A Zn atom (bonded to 3 O; to 4 O without the defect; 2.43 Å from the defect) at interstitial H (charge -1; as a hydroxyl; nearest metals Zn at 2.4 Å, In at 2.5 Å, Zn at 2.7 Å, In at 2.8 Å and In at 3.0 Å) in amorphous In-Ga-Zn oxide (In:Ga:Zn = 4:1:1) was studied in r2SCAN (remark: such values missed their lab check; a learned potential made the glass; it may ionize in a larger cell; metals trap two of the electrons, and in HSE06 such forms are almost never as stable as charge +1), where its ⁶⁷Zn NQCC (C_Q) equals 18.0 MHz and its asymmetry parameter η of the electric field gradient tensor equals 0.63.